Computed values

| Crystal | System | Functional | Remark | Result |
|---|---|---|---|---|
| Nb-on-Hf substitutional defect near the amorphous HfO2/amorphous SiO2 heterointerface | 0.2 Å into the amorphous HfO2 from interface 2, at a site bonded to 7 O | TASK | one site in one model; the same calculation in HSE06 missed its lab check | transition level above valence band of amorphous HfO2 (+1/0) 2.81 eV |
| oxygen interstitial close to the amorphous HfO2/amorphous Al2O3 interface | 4.4 Å into the amorphous HfO2 from interface 2, bonded to 1 Hf + 2 O at charge +2, bonded to 3 Hf at charge -2 | TASK | one site in one model; a metastable level in HSE06; the glass itself may hold the carrier; not converged with the cell's size; the same calculation in HSE06 missed its lab check | transition level above valence band of amorphous HfO2 (0/-1) 0.89 eV |